Within r²SCAN, of the electrons alone, at long wavelengths, tetragonal GaHf2TaO8 (gallium hafnium tantalum oxide) (I-42m) is found to have a birefringence of 0.069 and a refractive index of 2.216. orthorhombic GaVO4 (gallium vanadium oxide) (P2_12_12_1) was studied in r²SCAN, of the electrons alone, at long wavelengths, where its birefringence equals 0.080 and its refractive index equals 1.741. rhombohedral InRhO3 (indium rhodium oxide) (R-3) was studied in r²SCAN, of the electrons alone, at long wavelengths, where its birefringence equals 0.082 and its refractive index equals 2.646. Within r²SCAN, of the electrons alone, at long wavelengths, triclinic Li4Al2Ti5Nb4O25 (P1) is found to have a birefringence of 0.105 and a refractive index of 2.165. Within r²SCAN, of the electrons alone, at long wavelengths, rhombohedral BaTeO3 (R3m) is found to have a birefringence of 0.115 and a refractive index of 2.112. Within r²SCAN, of the electrons alone, at long wavelengths, monoclinic BiAsO4 (P2_1/m) is found to have a birefringence of 0.171 and a refractive index of 2.043. Experimentally, BiAsO4 (β, I41/a) has a refractive index of 2.2 (at 589 nm, only one index listed). rhombohedral TbFeO3 (terbium iron oxide) (R3c) was studied in HSE06, on the structure from r²SCAN+U, of the electrons alone, at long wavelengths, where its birefringence equals 0.074 and its refractive index equals 2.220. tetragonal ordered Hf0.5Ti0.5O2 (I4_1/a) was studied in r²SCAN, of the electrons alone, at long wavelengths, where its birefringence equals 0.178 and its refractive index equals 2.307. In experiments on Hf0.5Ti0.5O2 (orthorhombic, Pbcn), the refractive index is 2.2 (film, at 550 nm, annealed, XPS Hf:Ti 0.38:0.62). Within r²SCAN, of the electrons alone, at long wavelengths, monoclinic Na2BiInSe4 (sodium bismuth indium selenide) (P2/c) is found to have a birefringence of 0.503 and a refractive index of 3.271. Within r²SCAN, of the electrons alone, at long wavelengths, Na2Si2O5 (P21) is found to have a birefringence of 0.013 and a refractive index of 1.516. As measured, Na2Si2O5 (orthorhombic, Pbcn) has a refractive index of 1.5 (at 589 nm, lower of two listed indices). triclinic Tl2Hg4AlCl9 (thallium mercury aluminum chloride) (P1) was studied in HSEsol, of the electrons alone, at long wavelengths, where its birefringence equals 0.261 and its refractive index equals 1.861. Bi2Ti3O9 (P3c1) was studied in r²SCANh, of the electrons alone, at long wavelengths, where its birefringence equals 0.218 and its refractive index equals 2.433. Within r²SCAN, of the electrons alone, at long wavelengths, NaI (P63/mmc) is found to have a birefringence of 0.059 and a refractive index of 1.631. Measurements on NaI (phase not stated) find a refractive index of 1.7745 (at 589 nm, cubic). Within r²SCAN, of the electrons alone, at long wavelengths, triclinic Rb3K3BaHfNb6O21 (P1) is found to have a birefringence of 0.076 and a refractive index of 2.197. orthorhombic Rb2PdAs2 (rubidium palladium arsenide) (Cmcm) was studied in r²SCAN, of the electrons alone, at long wavelengths, where its birefringence equals 0.617 and its refractive index equals 2.623. Within r²SCANh, of the electrons alone, at long wavelengths, orthorhombic KHI2 (Pnnm) is found to have a birefringence of 0.217 and a refractive index of 1.663. Within PBEsol+U, of the electrons alone, at long wavelengths, β-CrPO4 (Cmcm) is found to have a birefringence of 0.050 and a refractive index of 2.028. NaBiSe2 (R-3m) was studied in r²SCAN, of the electrons alone, at long wavelengths, where its birefringence equals 0.853 and its refractive index equals 3.032. Within r²SCAN, of the electrons alone, at long wavelengths, Na4Li(CN2)2(N3) (I4/mmm) is found to have a birefringence of 0.030 and a refractive index of 1.668. Within r²SCANh, of the electrons alone, at long wavelengths, monoclinic TiPoO4 (C2/c) is found to have a birefringence of 0.133 and a refractive index of 2.592. orthorhombic MnTiO4 (manganese titanium oxide) (Pmc2_1) was studied in HSE06, on the structure from r²SCAN+U, of the electrons alone, at long wavelengths, where its birefringence equals 0.561 and its refractive index equals 2.476. Within r²SCAN, of the electrons alone, at long wavelengths, monoclinic MgTi2O5 (magnesium titanium oxide) (Cc) is found to have a birefringence of 0.137 and a refractive index of 2.245. When MgTi2O5 (Cmcm) is measured, the refractive index is 2.19 (at 589 nm, middle principal value). monoclinic Na14Cu7Ti5Sn2O28 (C2/m) was studied in HSE06, on the structure from r²SCAN+U, of the electrons alone, at long wavelengths, where its birefringence equals 0.408 and its refractive index equals 1.972. Within r²SCANh, of the electrons alone, at long wavelengths, Ca6GeO8 (Fm-3m) is found to have a birefringence of 0.000 and a refractive index of 1.795. monoclinic CaV2O6 (calcium vanadium oxide) (C2/m) was studied in r²SCAN+U, of the electrons alone, at long wavelengths, where its birefringence equals 0.358 and its refractive index equals 2.162. orthorhombic YAcO3 (yttrium actinium oxide) (Pnma) was studied in r²SCAN, of the electrons alone, at long wavelengths, where its birefringence equals 0.039 and its refractive index equals 2.032. Within r²SCAN, of the electrons alone, at long wavelengths, Ruddlesden-Popper Ca3Ti2O7 is found to have a birefringence of 0.042 and a refractive index of 2.208. When it is measured, the refractive index is 2.22 (at 589 nm, greatest principal value, annealed at 1200 C). rhombohedral Mg4HfW2O12 (magnesium hafnium tungsten oxide) (R-3) was studied in r²SCAN, of the electrons alone, at long wavelengths, where its birefringence equals 0.027 and its refractive index equals 2.114. tetragonal NaBa4Sc2B8O18Cl3 (P4_2nm) was studied in r²SCAN, of the electrons alone, at long wavelengths, where its birefringence equals 0.018 and its refractive index equals 1.695. Within r²SCAN, of the electrons alone, at long wavelengths, Rb3KBa4Ti4Nb4O24 (P3m1) is found to have a birefringence of 0.009 and a refractive index of 2.198. Within r²SCANh, of the electrons alone, at long wavelengths, tetragonal LiTaOF4 (P4/n) is found to have a birefringence of 0.268 and a refractive index of 1.565. LiReO4 (I41/a) was studied in r²SCANh, of the electrons alone, at long wavelengths, where its birefringence equals 0.055 and its refractive index equals 1.718.